Computed values

With DFT (r2SCAN), we obtain for GaMgPd₅ (P4/mmm) a plasma frequency of 4.97 eV, a rms Fermi velocity of 6.18 ×10⁵ m/s, a resistivity times mean free path of 13.7 ×10⁻¹⁶ Ω m², a lowest plasma frequency of 4.78 eV, a highest plasma frequency of 5.06 eV and a resistivity times mean free path along best axis of 13.5 ×10⁻¹⁶ Ω m².